- VTiN2 (R-3m): r²SCAN volume 9.1 Å³ per atom
- ScBi2FeO6 (R3), -1% biaxial strain in the (0001) plane: PBEsol (remark: not the ground state) volume 12.8 Å³ per atom
- SnSi9 (Cm): SCAN volume 21.2 Å³ per atom
- MgGeSi2As4 (I-4): PBE volume 24.3 Å³ per atom